r²SCAN predicts that CaAg₂Au₉ [R-3m] has a Fermi-level DOS including spin-orbit effects of 0.29 per eV per atom.
r²SCAN predicts that Ba3SrRe2N6 [P-3m1] has a m* of holes parallel to the (001) plane of 3.3 mₑ and a c-axis hole effective mass of 0.96 mₑ.